Calculated properties

Formula & System & Method & Remark & Result \\
\hline
amorphous oxide with a metal composition of In:Ga:Zn = 10:1:1 & O atom (bonded to 4 In; 3.90 Å from the defect) at an O vacancy with one H 3.6 Å away (charge -1; as H on metal; the missing O was bonded to 3 In and 1 Zn; the metals nearest to the vacant site are In at 1.7 Å, In at 2.0 Å, In at 2.3 Å, In at 3.5 Å and In at 3.9 Å) & r2SCAN & not checked against measurements; a learned potential made the glass; it may ionize in a larger cell; metals trap two of the electrons, and in HSE06 such forms are almost never as stable as charge +1; without the cell's charged background, about 0.2 eV higher per unit of positive charge; with the core hole its sign may differ & O 1s binding energy shift without final-state effects, relative to the O average in the defect-free film -0.04 eV; O 1s binding energy shift without final-state effects, relative to the same atom in the absence of the defect 0.01 eV \\
amorphous oxide with a metal composition of In:Ga:Zn = 4:1:1 & O atom (bonded to 2 In and 1 Ga; 2.61 Å from the defect) at an O vacancy with one H 2.5 Å away (charge -1; as H on metal; the missing O was bonded to 4 In; the metals nearest to the vacant site are In at 1.9 Å, In at 2.0 Å, In at 2.0 Å, In at 2.4 Å and In at 3.7 Å) & r2SCAN & not checked against measurements; a learned potential made the glass; the structure isn't a minimum in HSE06; it may ionize in a larger cell; metals trap two of the electrons, and in HSE06 such forms are almost never as stable as charge +1; includes a lasting rearrangement of the glass; without the cell's charged background, about 0.2 eV higher per unit of positive charge; with the core hole its sign may differ & O 1s binding energy shift without final-state effects, relative to the O average in the defect-free film 0.08 eV; O 1s binding energy shift without final-state effects, relative to the same atom in the absence of the defect -0.33 eV \\
In-Ga-O in the amorphous phase (In:Ga at. ratio 1:5) & O atom (bonded to 3 Ga; 2.97 Å from the defect) at an O vacancy (charge 0; the missing O was bonded to 3 Ga; nearest metals Ga at 1.5 Å, Ga at 1.6 Å, Ga at 2.1 Å, Ga at 3.3 Å and Ga at 3.4 Å) & r2SCAN & not checked against measurements; a learned potential made the glass; with the core hole its sign may differ & O 1s binding energy shift without final-state effects, relative to the O average in the defect-free film 0.10 eV; O 1s binding energy shift without final-state effects, relative to the same atom in the absence of the defect -0.22 eV \\
amorphous In-Ga-Zn oxide (In:Ga:Zn = 1:1:2) & O atom (bonded to 1 Ga and 2 Zn; 3.06 Å from the defect) at an O vacancy holding one H (charge +1; as H on metal; the missing O was bonded to 1 Ga and 3 Zn; nearest metals Zn at 1.8 Å, Zn at 1.8 Å, Zn at 2.2 Å, Ga at 2.7 Å and Zn at 3.3 Å) & r2SCAN & not checked against measurements; a learned potential made the glass; without the cell's charged background, about 0.2 eV higher per unit of positive charge; with the core hole its sign may differ & O 1s binding energy shift without final-state effects, relative to the O average in the defect-free film -0.19 eV; O 1s binding energy shift without final-state effects, relative to the same atom in the absence of the defect 0.27 eV \\
In-Zn-O in the amorphous phase (In:Zn at. ratio 1:3) & O atom (bonded to 2 In and 2 Zn; 3.82 Å from the defect) at an O vacancy holding one H (charge -1; as H on metal; the missing O was bonded to 1 In and 3 Zn; nearest metals Zn at 1.5 Å, Zn at 1.9 Å, In at 2.2 Å, Zn at 2.7 Å and Zn at 2.9 Å) & r2SCAN & not checked against measurements; a learned potential made the glass; it may ionize in a larger cell; metals trap two of the electrons, and in HSE06 such forms are almost never as stable as charge +1; without the cell's charged background, about 0.2 eV higher per unit of positive charge; with the core hole its sign may differ & O 1s binding energy shift without final-state effects, relative to the O average in the defect-free film -0.60 eV; O 1s binding energy shift without final-state effects, relative to the same atom in the absence of the defect 0.02 eV \\
amorphous oxide with a metal composition of In:Ga:Zn = 1:4:1 & O atom (neighbours Ga at 1.85 Å (which has 4 O), Ga at 2.01 Å (5 O), In at 2.04 Å (6 O)), defect-free, quenched sample 7 & r2SCAN & not checked against measurements; a learned potential made the glass & O 1s binding energy shift without final-state effects, relative to the O average in the defect-free film -0.36 eV \\
amorphous In-Zn oxide (In:Zn = 1:1) & O atom (bonded to 2 In and 2 Zn; 3.82 Å from the defect) at an O vacancy with one H 2.0 Å away (charge -1; as H on metal; the missing O was bonded to 3 In and 1 Zn; the metals nearest to the vacant site are Zn at 1.5 Å, In at 2.0 Å, In at 2.3 Å, In at 2.8 Å and In at 3.0 Å) & r2SCAN & not checked against measurements; a learned potential made the glass; it may ionize in a larger cell; metals trap two of the electrons, and in HSE06 such forms are almost never as stable as charge +1; without the cell's charged background, about 0.2 eV higher per unit of positive charge; with the core hole its sign may differ & O 1s binding energy shift without final-state effects, relative to the O average in the defect-free film 0.22 eV; O 1s binding energy shift without final-state effects, relative to the same atom in the absence of the defect -0.07 eV \\
amorphous oxide with a metal composition of In:Ga:Zn = 2:1:2 & O atom (bonded to 3 In and 1 Zn; 3.08 Å from the defect) at an O vacancy holding one H (charge +1; as H on metal; the missing O was bonded to 2 In and 1 Ga; nearest metals In at 2.0 Å, Ga at 2.0 Å, In at 2.1 Å, Ga at 3.2 Å and Zn at 3.6 Å) & r2SCAN & not checked against measurements; a learned potential made the glass; includes a lasting rearrangement of the glass; without the cell's charged background, about 0.2 eV higher per unit of positive charge; with the core hole its sign may differ & O 1s binding energy shift without final-state effects, relative to the O average in the defect-free film 0.22 eV; O 1s binding energy shift without final-state effects, relative to the same atom in the absence of the defect 0.09 eV \\